Calculated properties

gaseous MoOBr3, name: tribromooxomolybdenum / binary-encounter-Bethe (BEB) theory on G0W0 levels//ωB97X-D3(BJ) (remark: not checked against measurements) / peak total electron-impact ionisation cross-section: 18.4 Å² / energy of the electron-impact ionisation cross-section maximum: 67 eV
gaseous CH3C≡CH, name: propyne / binary-encounter-Bethe (BEB) theory on G0W0 levels//ωB97X-D3(BJ) (remark: this method missed its lab check) / peak total electron-impact ionisation cross-section: 7.39 Å²
gaseous AlH(AsH3), name: (arsine)hydridoaluminium / binary-encounter-Bethe (BEB) theory on G0W0 levels//ωB97X-D3(BJ) (remark: this method missed its lab check) / peak total electron-impact ionisation cross-section: 10.7 Å²
gaseous MgMe2, name: dimethylmagnesium / binary-encounter-Bethe (BEB) theory on Hartree-Fock orbitals with an ωB97M-V threshold (remark: this method missed its lab check) / peak total electron-impact ionisation cross-section: 9.54 Å²
gaseous TaCpCl4, name: tetrachloro(cyclopentadienyl)tantalum / binary-encounter-Bethe (BEB) theory on G0W0 levels//ωB97X-D3(BJ) (remark: not checked against measurements) / peak total electron-impact ionisation cross-section: 30.1 Å² / energy of the electron-impact ionisation cross-section maximum: 69 eV
gaseous ZnEt2(py), name: diethyl(pyridine)zinc / binary-encounter-Bethe (BEB) theory on G0W0 levels//ωB97X-D3(BJ) (remark: this method missed its lab check) / peak total electron-impact ionisation cross-section: 28.5 Å²
gaseous ZrCl3(NH2), name: amidotrichlorozirconium / binary-encounter-Bethe (BEB) theory on G0W0 levels//ωB97X-D3(BJ) (remark: not checked against measurements) / peak total electron-impact ionisation cross-section: 17.2 Å² / energy of the electron-impact ionisation cross-section maximum: 70 eV
gaseous AlCpH2, name: (cyclopentadienyl)dihydridoaluminium / binary-encounter-Bethe (BEB) theory on Hartree-Fock orbitals with an ωB97M-V threshold (remark: this method missed its lab check) / peak total electron-impact ionisation cross-section: 14.3 Å²
gaseous IrCp(NMe3), name: (cyclopentadienyl)(trimethylamine)iridium / binary-encounter-Bethe (BEB) theory on G0W0 levels//ωB97X-D3(BJ) (remark: not checked against measurements) / peak total electron-impact ionisation cross-section: 35.5 Å² / energy of the electron-impact ionisation cross-section maximum: 67 eV
gaseous ZrH2Cl2, name: dichlorodihydridozirconium / binary-encounter-Bethe (BEB) theory on G0W0 levels//ωB97X-D3(BJ) (remark: not checked against measurements) / peak total electron-impact ionisation cross-section: 12.1 Å² / energy of the electron-impact ionisation cross-section maximum: 68 eV
gaseous AsH(NMe2), name: (dimethylamido)hydridoarsenic / binary-encounter-Bethe (BEB) theory on G0W0 levels//ωB97X-D3(BJ) (remark: this method missed its lab check) / peak total electron-impact ionisation cross-section: 13.2 Å²
gaseous BCl3(AsH3), name: (arsine)trichloroboron / binary-encounter-Bethe (BEB) theory on G0W0 levels//ωB97X-D3(BJ) (remark: this method missed its lab check) / peak total electron-impact ionisation cross-section: 17.7 Å²
gaseous SiMe2Et, name: ethyldimethylsilicon / binary-encounter-Bethe (BEB) theory on Hartree-Fock orbitals with an ωB97M-V threshold (remark: this method missed its lab check) / peak total electron-impact ionisation cross-section: 15.1 Å²
gaseous BH2(SMe), name: (methanethiolato)borane / binary-encounter-Bethe (BEB) theory on Hartree-Fock orbitals with an ωB97M-V threshold (remark: this method missed its lab check) / peak total electron-impact ionisation cross-section: 8.95 Å²
gaseous Hf(GeH3)(NMe2)3, name: tris(dimethylamido)(germyl)hafnium / binary-encounter-Bethe (BEB) theory on G0W0 levels//ωB97X-D3(BJ) (remark: not checked against measurements) / peak total electron-impact ionisation cross-section: 36.3 Å² / energy of the electron-impact ionisation cross-section maximum: 68 eV
gaseous SiI(NMe2)3, name: tris(dimethylamino)iodosilane / binary-encounter-Bethe (BEB) theory on Hartree-Fock orbitals with an ωB97M-V threshold (remark: this method missed its lab check) / peak total electron-impact ionisation cross-section: 30.5 Å²